Simulation summary

RPBE on r2SCAN geometries run on N6Ta5 in #193, In_i migration (remark: not checked against measurements) finished: relative energy of the true interstitial configuration, referenced to the most stable configuration with the atom on a host site = 0.01 eV
r2SCAN run on tantalum diboride in #191, Ni_i migration (remark: not checked against measurements; the ideal crystal is unstable in this method) finished: relative energy of the true interstitial configuration, referenced to the most stable configuration with the atom on a host site = 2.84 eV